Simulation summary

We ran HSE06 ΔSCF on r2SCAN+rVV10 geometries on an F atom (in a molecule with no bond to the surface; bonded to Cl; F-Cl 1.63 Å) of intact adsorbed ClF3 on HfO₂(1̄11) (monoclinic, fluorinated, F coverage 18.3 nm⁻²) (coverage 0.76 per nm²) (remark: not checked against measurements; the surface is metastable, as it has a lower form; partly dissociated, with a bond stretched by over 18%; a bond of the surface opens; less sure, as electrons probably drifted into a level that the hole pulls down) and found that its F 1s CLS (ref. F bonded to Cl in ClF₃ gas, heavy-neighbour distance 1.71 Å) is 1.92 eV.